Simulation summary

We ran r2SCAN meta-GGA on an In atom (bonded to 4 O and 1 H; to 5 O without the defect; 2.32 Å from the defect) at interstitial H (charge -1; as H on metal; nearest metals In at 2.0 Å, In at 2.0 Å, In at 2.3 Å, Zn at 3.0 Å and Zn at 3.0 Å) in amorphous indium gallium zinc oxide with an atomic ratio of In:Ga:Zn = 4:2:3 (remark: such values missed their lab check, which had only other elements; a learned potential made the glass; usually not the lowest form at this charge; includes a lasting rearrangement of the glass) and found that its C_Q(¹¹⁵In) is 221 MHz and its EFG tensor asymmetry is 0.64. When Ge–O bond cleavage in Ge(OH)<sub>2</sub>F-OGe(OH)<sub>3</sub> (a cluster model of GeO<sub>2</sub>) by HCl in aqueous solution (3 further explicit waters, etchant at 1 mol/L, its parts already together, associative path) is calculated with ωB97M-V/SMD//B3LYP-D4 (remark: this method missed its lab check), the electronic energy ΔE of the product complex referenced to the free reactants is -69.9 kJ mol⁻¹. When CH<sub>3</sub>N(CH)CCH<sub>2</sub>(ads) → CH<sub>3</sub>N(CH)CCH(ads) + H(ads) on CoAl(110) with mixed Al/Co termination is calculated with optB88-vdW//rev-vdW-DF2 (remark: not checked against measurements), the ΔE of reaction with adsorbates at infinite separation is -0.56 eV. When the gas-phase dissociative ionization e⁻ + tBuOH → OtBu + H⁺ + 2 e⁻ (parent molecule: tert-butanol) is calculated with ωB97M-V//ωB97X-D3(BJ), the 0 K thermochemical threshold energy is 17.90 eV. When the reaction Si3H8(g) + H* → SiH3* + Si2H6(g) (exchange with a surface group; the molecule's Si atom gives one of its own H atoms to the leaving group, and takes the surface's) at a surface Si atom on Si(001)-(2×1):H at an in-plane strain of +3.0% (2.51 nm² cell) is calculated with r2SCAN+rVV10, the TS distance between the two Si atoms that become bonded is 2.92 angstrom, the distance between Si and H at the transition state, the shorter of two bonds the reaction forms is 1.54 angstrom, the TS bond distance Si-H, longer of the two bonds formed in the reaction is 2.08 angstrom, the TS bond length of the Si–Si bond that is cleaved is 2.73 angstrom, the R(Si-H) in the transition-state geometry, shorter of the two bonds broken is 1.52 angstrom and the TS bond length of the longer of the two Si–H bonds that are cleaved is 1.90 angstrom. We ran ωB97M-V//ωB97X-D3(BJ) on gaseous Sb(OH) (name: hydroxoantimony) and found that its Sb(5p) character of the hole left by vertical ionisation is 87 %, its O(2p) character of the hole left by vertical ionisation is 12 % and its rms radius of the hole orbital for vertical ionization is 1.7 angstrom. When a Co atom (bonded to 7 C, and to 3 Mo of the surface) of intact adsorbed CoCp(CO)2 on clean (110) surface of molybdenum (coverage 0.89 per nm²) is calculated with RPBE ΔSCF on r2SCAN+rVV10 geometries (remark: not checked against measurements; less sure for a transition metal in a compound), the core-level Co 2p3/2 binding-energy shift (relative to Co bonded to 7 C in gaseous CoCp(CO)2, after adding the adsorbate-free surface's work function) is -2.68 eV. We ran harmonic transition-state theory on optB88-vdW//rev-vdW-DF2 on CH<sub>2</sub>NH(ads) → CHNH(ads) + H(ads) on CoSi(100) with mixed Co/Si termination (remark: the same calculation in rev-vdW-DF2 missed its lab check on barriers) and found that its log10(k<sub>1</sub>/s⁻¹), forward step, T = 200 °C is 6.0, its log10(k<sub>1</sub>/s⁻¹), forward step, T = 300 °C is 7.3, its log10(k<sub>1</sub>/s⁻¹), forward step, T = 400 °C is 8.2, its base-10 logarithm of the per-site reverse rate constant in s⁻¹ at 300 °C and unit coverages is 10.3 and its log10 of the reactive sticking coefficient at 300 °C is 0.0.